Calculated properties

Formula & Space group & System & Functional & Result \\
\hline
delta-WN & #187 & - & DFT-LDA & average DOS within approximately ±0.4 eV of the Fermi level 0.502 states/eV per atom \\
L10 NiFe & #123 & substitutional platinum on the nickel site, under +0.75% of biaxial strain in the (001) plane, 25% Pt & GGA-PBEsol & average DOS within approximately ±0.4 eV of the Fermi level 0.799 states/eV per atom; spin polarization near the Fermi level -28.98 %; net spin magnetization integrated over the cell 12.76 Bohr magnetons; largest atomic spin magnetic moment 2.625 Bohr magnetons \\
monoclinic C2 Fe5 Ni1 & #5 & - & GGA-PBEsol & average DOS within approximately ±0.4 eV of the Fermi level 0.911 states/eV per atom; spin polarization near the Fermi level -37.28 %; largest atomic spin magnetic moment 1.655 Bohr magnetons; enthalpy of mixing ΔH_mix from the R-3c end members Ni3C and Fe3C 23.77 meV per atom \\
tetragonal As1 Nb1 Si1 & #129 & - & LAK & average DOS within approximately ±0.4 eV of the Fermi level 0.204 states/eV per atom \\